Q: What does LDA on r²SCAN+rVV10 geometries give for Sc in place of Hf at the 180° domain wall on (010) in polar orthorhombic (Pca21) Hf0.5Zr0.5O2 (with the tetragonal pattern kept and the polar layers in register, cations ordered in planes that alternate along c, charge -1, defect at (0, 0, 0) of the non-polar parent's cell, one defect per 53 Å² of wall, wall moving with oxygen staying in its cation tetrahedron) (remark: not checked against measurements)?
A: The pristine-wall migration barrier for the same area of wall is 0.080 eV.

Task: estimate the r²SCAN+rVV10 result for (cyclopentadienyl)tris(dimethylamido)hafnium adsorbed on a full inhibitor layer of 1-octanethiol (bound by OctSH → C8H17S* + ½ H2; 6.1 per nm²) on bare Cu(111) surface (lateral cell area: 1.48 nm²).
Answer: shortest H···H distance between the molecule and an inhibitor 2.30 Å, vertical distance of the precursor's Hf above the undisturbed layer's highest heavy atom 4.5 Å and adsorbate net charge from Bader analysis 0.01 e

Task: estimate the HSE06 on r²SCAN geometries result for an O atom (bonded to 2 In and 1 Ga; 2.52 Å from the defect) at an O vacancy holding one H (charge +1; as H on metal; the missing O was bonded to 2 Ga and 1 Zn; nearest metals Ga at 1.8 Å, Zn at 1.9 Å, Ga at 2.6 Å, Ga at 2.7 Å and Ga at 3.7 Å) in a-In–Ga–Zn–O with cation ratio In:Ga:Zn = 2:1:1 (remark: such values missed their lab check; a learned potential made the glass).
Answer: C_Q(¹⁷O) 5.54 MHz

Q: What does ωB97M-V//r²SCAN+rVV10 give for BCl$_{3}$ adsorbate on a fluorinated m-ZrO$_{2}$($\bar{1}$11) slab, 18.0 F atoms/nm² (coverage 0.75 × 10¹⁴ cm⁻², molecular state) (remark: not checked against measurements; the surface is metastable, as it has a lower form; a bond of the surface opens)?
A: The E$_{ads}$ (negative for stable adsorption) is -0.50 eV.

Q: What does harmonic transition-state theory on rev-vdW-DF2 give for the reaction SiI2OCH(CH3)2* → CH3CH(CH3)O* + SiI2* on Si-terminated C49-TiSi2(021) (axes a < c < b) (remark: this method missed its lab check on barriers; an adsorbate has partly split)?
A: The log10 of the reverse rate coefficient in s⁻¹ per surface site at 300 °C, for unit coverages of the reacting species is 4.7.

Q: What does r²SCAN+rVV10 give for layered hexagonal (held flat) AlN (clamped to the wurtzite phase's (0001) plane at 0% biaxial strain)?
A: The mean atomic charge of Al from Bader analysis is 2.53 e and the mean atomic charge of N from Bader analysis is -2.53 e.

Q: What does ωB97M-V on a saddle from the learned potential OrbMol-v2 give for the gas-phase oxidative addition IrCp(CO) + CH4 → IrH(CH3)Cp(CO) (remark: not checked against measurements; DFT didn't confirm this saddle; strong spin-orbit coupling is left out)?
A: The ΔE$_{el}$(separated reactants → TS) for step 2 of 2 on the singlet potential energy surface is -64.6 kJ/mol.

Task: estimate the rev-vdW-DF2//r²SCAN+rVV10 result for the reaction Ga* + F* + Ga(NMe2)3(g) → Ga(NMe2)* + GaF(NMe2)2(g) at a top Ga atom (originally bonded to 5 F) on GaF3(01-12) at its fivefold site (2.01 nm² cell) (remark: not checked against measurements; a state may be metastable; a structure isn't fully relaxed; its electronic state is in doubt).
Answer: ligand uptake energy (negative = exothermic) 0.55 eV

Task: estimate the RPBE//rev-vdW-DF2 result for SiI$_{3}$OC(CH$_{3}$)(CHC(CH$_{3}$)(O))* → acac* + SiI$_{3}$* on the Si-terminated CoSi$_{2}$(111) surface (acac: acetylacetonate) (remark: a lower, chelated state may have been missed; only an estimate, as no saddle converged; the reactant is unbound in this method, so this means little).
Answer: forward activation barrier from the adsorbed reactant 0.92 eV

Q: What does RPBE give for Au$_{2}$Be intermetallic (I4/mmm, no. 139) (remark: not checked against measurements)?
A: The (ħω_p,a)² is 66.2 eV² and the cc component of the squared intraband plasma frequency, (ħω_p,cc)² is 69.6 eV².

Task: estimate the DFT-LDA result for Dy-substituted polar orthorhombic Hf$_{0.5}$Zr$_{0.5}$O$_{2}$ with Dy on 12.5% of cation sites and 3.12% of the O sites vacant to compensate it (0 GPa, Hf$_{14}$Zr$_{14}$Dy$_{4}$O$_{62}$ quasirandom supercell, single configuration) (remark: not checked against measurements).
Answer: mean electronic dielectric constant 5.17

Q: What does PBEsol on r²SCAN+rVV10 geometries give for a hexagonal wurtzite Al$_{0.67}$Sc$_{0.33}$N(0001) slab between the Ti-terminated (111) surfaces of two TiN electrodes shorted together (8 cation planes thick, ordered alloy with zigzag chains of the rarer cation, rock-salt TiN strained to fit the film, abrupt single-domain model, with 2/3 N added for each outermost cation at its top interface, polarized toward the top interface) (remark: not checked against measurements; the electrode is strained by up to 5.6%; includes any change in the interface's reconstruction)?
A: The energy relative to the stoichiometric interface (N$_{2}$ reference at 0 K, uncorrected) is -2.52 eV per N added.

Q: What does transition-state theory on rev-vdW-DF2//r²SCAN+rVV10 give for RuO4 adsorbed on a full inhibitor layer of butanethiol (bound by BuSH → C4H9S* + ½ H2; 5.6 per nm²), less one molecule per cell, on pristine (100) surface of TiN (lateral cell area: 1.78 nm²) (remark: not checked against measurements; its electronic state is in doubt; the adsorbed precursor is ionized, so this holds only at about one per cell; the reference layer relaxed to a lower form; with estimated vibrations)?
A: The activation energy for molecular desorption from the Arrhenius equation at 250 °C is 0.57 eV, the lg(k$_{des}$/s⁻¹), molecular desorption, T = 150 °C is 8.6, the lg(k$_{des}$/s⁻¹), molecular desorption, T = 250 °C is 9.9 and the lg(k$_{des}$/s⁻¹), molecular desorption, T = 350 °C is 10.8.

Task: estimate the LAK on r²SCAN geometries result for an O vacancy (charge +1; the missing O was bonded to 3 Ga; nearest metals Ga at 1.8 Å, Ga at 2.0 Å, Ga at 2.2 Å, Ga at 3.1 Å and Zn at 3.1 Å) in amorphous In-Ga-Zn oxide (In:Ga:Zn = 1:4:1) (remark: not checked against measurements; a learned potential made the glass; it may ionize in a larger cell; this form is never the stable one in HSE06).
Answer: rms width of the whole ESR spectrum from In, Ga and H hyperfine coupling 100.6 mT, overall ESR hyperfine broadening from In, Ga and H nuclei (standard deviation σ, single dominant nucleus excluded) 21.8 mT and normalized participation ratio of the spin density (~170-atom cell) 0.041

Task: estimate the rev-vdW-DF2 result for adsorbed B$_{2}$H$_{6}$ on bare Co(0001) (coverage 1.19 per nm², reacted: split into B2H5 (on Co) and H (on Co), 2 B-H bonds opened) (remark: the same calculation in r2SCAN+rVV10 missed its lab check).
Answer: reactive adsorption energy from the gas (negative if exothermic) -2.34 eV

Q: What does transition-state theory on rev-vdW-DF2//r²SCAN+rVV10 give for the reaction [C5H15N2Si]* + Ru(tmm)(CO)3 → [C5H15N2Si]Ru(tmm)(CO)2* + CO (Ru(tmm)(CO)3 = tricarbonyl(trimethylenemethane)ruthenium) at a full inhibitor layer of tris(dimethylamino)(methyl)silane (bound by SiMe(NMe2)3 + H* → SiC5H15N2* + C2H7N; 1.4 per nm²) on a-SiO$_{2}$ slab with 4.1 surface OH per nm² (1.45 nm² supercell, gas pressure 10 Pa) (remark: not checked against measurements; an unconfirmed saddle; one patch of a glass that a learned potential made; the slab has a lower form; with estimated vibrations)?
A: The log10[k(250 °C)/s⁻¹] for the adsorbed precursor state reacting is -7.4.